Calculated properties

a (10-10)-oriented SrCa2F6 surface (space group No. 164) (10.2 Å thick layer) was studied in HSE06@PBE, where its ionization potential equals 9.03 eV.